monoclinic ordered Zr0.5Ti0.5 in C2/m / MACE-MPA-0 (machine-learned potential) / volume: 20.3 Å³ per atom
Ti2Ga2SnGe in P4mm, As substituting for Sn, 1 in 4 / optB88-vdW / density of states within about 0.4 eV of the Fermi level: 0.509 states/eV per atom
wurtzite InSb in P6_3mc, (11-20) surface, 9.4 Å film / PBE+D3 / computed smallest direct gap: 1.001 eV [expt.: bulk InSb (ZnS type, F-43m): band gap = 0.17 eV (298 K)]
perovskite BaS3Zr, (100) surface, 7.1 Å film / PBEsol / electron affinity: 4.46 eV
InN3ScY, (010) slab, about 7 Å thick (on the ordered crystal's own axes) / PBE / electron affinity: 2.70 eV
S-phase Al2CuMg, (001) surface, 7.0 Å film / r2SCAN / density of states within about 0.2 eV of the Fermi level: 0.366 states/eV per atom
trigonal GaIn3S2Se2 in P3m1, under -3% of biaxial strain in the (0001) plane / HSE06@PBE / computed widest gap near the Fermi level: 1.939 eV / computed gap between filled and empty levels: 1.939 eV
trigonal Mo3S4Se4Ta in P3m1, neutral antisite Mo on the Se sublattice (site 2 of 4), 36-atom cell, from the pure elements / PBE (remark: doubtful: it includes the strain energy of another functional's geometry) / defect formation energy: 4.18 eV
Ge2SeTe in P21/m, sheet, 1 layer / PBE0@PBE / ionization potential: 4.71 eV
monoclinic AlAs2In2P in Cm / PET-MAD-S 1.6+D3(BJ) (machine-learned potential) / lowest optical phonon at the zone centre (negative if imaginary): 63.18 cm⁻¹
Zn3CdTe4 in P-43m / PBEsol / volume: 29.2 Å³ per atom
trigonal ordered In0.5Al0.5N in P3m1, (11-20) surface, 10.0 Å film / HSE06 / ionization potential: 5.96 eV